[GGA-PBEsol] Mg₂LaZn₂Sn₂ (space group R-3m), (11-20) surface, 7.0 Å thick film: work function = 3.8 eV
[HSE06] NbV₄W₅ (space group P4/mmm), (1 1 0) surface, 6.5 Å thick film: work function = 4.9 eV
[r²SCAN] Ni₂SeTe₂ (space group P-1), (0 0 1) surface, 5.0 Å thick film: work function = 4.9 eV
[HSE06] Pt3Te2 (space group R32), (0001) surface, 10.6 Å film: work function = 5.2 eV
[r²SCAN] AuCu₂Zn (space group Pmmm), (1 1 0) surface, 17.4 Å thick film: work function = 4.9 eV
[r²SCAN] PtSbSe (space group Pmn2₁), (1 0 0) surface, 10.2 Å thick film: work function = 4.8 eV
[HSEsol] Ni4Si (space group I4/m), (110) surface, 3.8 Å film: work function = 4.9 eV
[r²SCAN] zircon-type yttrium chromate(V), (1 1 0) surface, 7.5 Å thick film: work function = 5.3 eV
[MGGAC] fluorite-type AuIn₂, (3 1 1) surface, 7.9 Å thick film: work function = 4.4 eV
[PBEsol+SOC] Ta₂WCo₉ (space group P-3m1), (0001) surface, 6.2 Å thick film: work function = 5.0 eV
[r2SCAN+rVV10] Co₂Sn₃ (space group P6₃/mmc), (0001) surface, 12.6 Å thick film: work function = 4.3 eV
[GGA-PBEsol] Sr₂CaAg₆ (space group P6/mmm), (10-10) surface, 7.1 Å thick film (remark: doubtful): work function = 3.4 eV
[MS1] Hf₄IrAu (space group P4/mmm), (1 1 0) surface, 6.8 Å thick film: work function = 3.8 eV
[GGA-PBEsol] MoPt (space group P4/mmm), (101) surface, 6.8 Å film: work function = 5.2 eV
[r²SCAN] PtNi₄Cu₄ (space group I4/mmm), (1 0 0) surface, 11.4 Å thick film (remark: doubtful: a missing or small moment may come from starting with too little spin, or none): work function = 4.4 eV
[LDA] Ca3Sc2HfAs6 (space group C2/m), (010) surface, 17.7 Å film (remark: doubtful): work function = 4.1 eV
[r2SCAN+SOC] Rh₂Pd (space group P-3m1), (0001) surface, 19.8 Å thick film: work function = 5.3 eV
[AM05] ZrTa₃Ga₂ (space group Fmm2), (1 1 0) surface, 6.7 Å thick film: work function = 3.7 eV
[TASK] SbP (space group R3m), sheet, 3 layers (remark: doubtful): work function = 3.1 eV
[r²SCAN] Ta₄CS₅ (space group C2/m), (1 0 0) surface, 14.6 Å thick film (remark: doubtful): work function = 4.1 eV
[GGA-PBEsol] ZrTa2Fe3 (space group P4/mmm), (101) surface, 11.6 Å film: work function = 4.1 eV
[GGA-PBEsol] V₅Mo₂, (100) surface slab, ~9 Å slab cut parallel to {332} of the cubic parent structure, with Cr occupying the outermost V sites: work function = 4.2 eV
[WC] Y2TeSe (space group P4mm), (110) surface, 5.8 Å film: work function = 3.1 eV
[GGA-PBEsol] CoTiRhSe₄ (space group Cm), (0 1 0) surface, 5.2 Å thick film: work function = 5.0 eV
[r²SCAN] SrMnSi, (100) surface slab, around 10 Å in thickness, indices relative to the ordered structure's axes, outermost Sr exchanged for Ca: work function = 3.4 eV
[GGA-PBEsol] Ti₃Au₄Al (space group I4/mmm), (1 0 0) surface, 8.8 Å thick film: work function = 4.2 eV
[r²SCAN] Rb₂TcBr₂I₄ (space group C2/m), (0 0 1) surface, 12.6 Å thick film (remark: doubtful: a label or description may not fit the structure that was computed): work function = 5.4 eV
[r2SCAN+rVV10] LaCrAs₂ (space group R-3m), (11-20) surface, 6.0 Å thick film: work function = 3.7 eV
[HSE06] CaNi₃Sb₂ (space group C2/m), (1 0 0) surface, 21.3 Å thick film: work function = 4.0 eV
[r2SCAN+D4] InBi₂Te₄ (space group R-3m), ultrathin sheet, 1 monolayer: work function = 4.8 eV
[r²SCAN] Nb₂RuTe₄ (space group C2/m), (1 1 0) surface, 10.6 Å thick film: work function = 4.7 eV
[HSE06] Mg₂YAg, (110) surface slab, thickness of about 7 Å, with substitution of the outermost Mg by Cd: work function = 3.6 eV